Computed values

[r²SCAN+rVV10] amorphous B55Si28H17 at 1.849 g/cm³ (remark: a learned potential made the glass): Young's modulus (Y) = 98.2 GPa, average coordination number = 5.30, mean bond distance = 1.938 angstrom, ΔE_form = 0.181 eV per atom, pressure P = -2.4 GPa
[r²SCAN+rVV10] glassy SiC (atomic ratio Si:C = 23:77, ρ = 2.525 g/cm³) (remark: a learned potential made the glass): Young's modulus (Y) = 235 GPa, mean bond distance = 1.692 angstrom, ΔE_form = 0.533 eV per atom, pressure P = -0.33 GPa
[r²SCAN+rVV10] glassy SiC4 (ρ = 2.924 g/cm³) (remark: a learned potential made the glass): Young's modulus (Y) = 367 GPa, average coordination number = 3.63, mean bond distance = 1.676 angstrom, ΔE_form = 0.575 eV per atom, pressure P = 8.2 GPa
[r²SCAN+rVV10] glassy Si0.34C0.3N0.36:H (50 at.% H, ρ = 2.217 g/cm³) (remark: a learned potential made the glass): Young's modulus (Y) = 131 GPa, average coordination number = 3.70, mean bond distance = 1.753 angstrom, ΔE_form = -0.394 eV per atom, pressure P = 9.6 GPa
[r²SCAN+rVV10] glassy BC (atomic ratio B:C = 25:75, ρ = 3.347 g/cm³) (remark: a learned potential made the glass): Young's modulus (Y) = 777 GPa, average coordination number = 4.24, mean bond distance = 1.558 angstrom, ΔE_form = 0.591 eV per atom, pressure P = 42 GPa
[r²SCAN+rVV10] amorphous H50C38O6Si6 at 1.908 g/cm³ (remark: a learned potential made the glass): Young's modulus (Y) = 85.1 GPa, mean bond distance = 1.606 angstrom, ΔE_form = -0.247 eV per atom, pressure P = 7.5 GPa
[r²SCAN+rVV10] glassy B–C (36 at.% B and 64 at.% C, ρ = 1.991 g/cm³) (remark: a learned potential made the glass): Young's modulus (Y) = 228 GPa, average coordination number = 3.44, mean bond distance = 1.553 angstrom, ΔE_form = 0.420 eV per atom, pressure P = -3.2 GPa
[r²SCAN+rVV10] glassy Si–C–O–H (5 at.% Si, 40 at.% C, 5 at.% O and 50 at.% H, ρ = 1.916 g/cm³) (remark: a learned potential made the glass): Young's modulus (Y) = 90.4 GPa, mean bond distance = 1.588 angstrom, ΔE_form = -0.182 eV per atom, pressure P = 8.2 GPa
[r²SCAN+rVV10] glassy B–C–N (46 at.% B, 8 at.% C and 46 at.% N, ρ = 3.017 g/cm³) (remark: a learned potential made the glass): Young's modulus (Y) = 484 GPa, average coordination number = 3.56, mean bond distance = 1.529 angstrom, ΔE_form = -0.735 eV per atom, pressure P = 7.2 GPa
[r²SCAN+rVV10] glassy Si0.456C0.544:H (32 at.% H, ρ = 2.100 g/cm³) (remark: a learned potential made the glass): Young's modulus (Y) = 139 GPa, mean bond distance = 1.891 angstrom, ΔE_form = 0.00929 eV per atom, pressure P = -2.4 GPa
[r²SCAN+rVV10] glassy B–C (19 at.% B and 81 at.% C, ρ = 2.933 g/cm³) (remark: a learned potential made the glass): Young's modulus (Y) = 590 GPa, average coordination number = 3.81, mean bond distance = 1.560 angstrom, ΔE_form = 0.534 eV per atom, pressure P = 5.4 GPa
[r²SCAN+rVV10] amorphous C40H40Si20 at 2.395 g/cm³ (remark: a learned potential made the glass): Young's modulus (Y) = 185 GPa, mean bond distance = 1.795 angstrom, ΔE_form = 0.0827 eV per atom, pressure P = 11 GPa
[r²SCAN+rVV10] glassy Si0.849N0.151:H (27 at.% H, ρ = 2.385 g/cm³) (remark: a learned potential made the glass): Young's modulus (Y) = 103 GPa, average coordination number = 3.88, mean bond distance = 2.174 angstrom, ΔE_form = 0.0145 eV per atom, pressure P = 6.0 GPa
[r²SCAN+rVV10] glassy SiCN (atomic ratio Si:C:N = 30:55:15, ρ = 2.835 g/cm³) (remark: a learned potential made the glass): Young's modulus (Y) = 277 GPa, average coordination number = 3.54, mean bond distance = 1.721 angstrom, ΔE_form = 0.0938 eV per atom, pressure P = -0.21 GPa
[r²SCAN+rVV10] glassy Si–C–O–H (8 at.% Si, 35 at.% C, 7 at.% O and 50 at.% H, ρ = 1.895 g/cm³) (remark: a learned potential made the glass): Young's modulus (Y) = 78.9 GPa, mean bond distance = 1.644 angstrom, ΔE_form = -0.301 eV per atom, pressure P = 5.6 GPa
[r²SCAN+rVV10] glassy Si–C–N–O (76 at.% Si, 11 at.% C, 5 at.% N and 8 at.% O, ρ = 2.199 g/cm³) (remark: a learned potential made the glass): Young's modulus (Y) = 105 GPa, mean bond distance = 2.179 angstrom, ΔE_form = -0.124 eV per atom, pressure P = -4.9 GPa